Ti<sub>4</sub>NiAg (P4/mmm), -1% biaxial strain in the (110) plane by OFR2 -> density of states within about 0.2 eV of the Fermi level 0.673 states/eV per atom
HfPd (P4/nmm) by r²SCAN -> density of states within about 0.2 eV of the Fermi level 0.757 states/eV per atom, mean Fermi velocity 2.689 10⁵ m/s, shear modulus (Hill average) 57.10 GPa, Young's modulus (Hill average) 151.2 GPa, elastic constant C11 183.5 GPa, elastic constant C12 128.3 GPa